Simulation summary

We ran r2SCAN molecular dynamics on a recoil event initiated on the fluorine sublattice of aluminum trifluoride (α-AlF3 structure, bonded to 2 Al, 176-atom cell at 0 K, kicked along [0.7 0.3 -1 0.95], 28° from pointing at a bonded neighbour, on a line that passes 0.8 Å from the F atom 5.0 Å ahead) and found that its greatest kinetic energy of any other atom (after a recoil of 11.9 eV) is 3.3 eV, its greatest kinetic energy of any other atom (after a recoil of 14.3 eV) is 4.0 eV, its greatest kinetic energy of any other atom (after a recoil of 17.2 eV) is 4.7 eV, its greatest kinetic energy of any other atom (after a recoil of 20.6 eV) is 5.7 eV, its greatest kinetic energy of any other atom (after a recoil of 24.8 eV) is 6.6 eV and its greatest kinetic energy of any other atom (after a recoil of 29.7 eV) is 7.8 eV.